YAG (YAG), Cu<sub>Al</sub>, Wyckoff 16a site, 6-fold coordinated by O, mean neighbour distance 1.92 Å; DFT-r2SCAN; nearest-neighbor Cu-O distance (charge state -2): 2.17 Å; Δr(Cu) from the lattice site, q = -2: 0.03 Å